Calculations on LiLaAg2 (P4/mmm) with PBE (remark: doubtful: it includes the strain energy of another functional's geometry) yield a LiAg–LaAg mixing energy (Pm-3m endmembers as reference) of 111.5 meV atom⁻¹.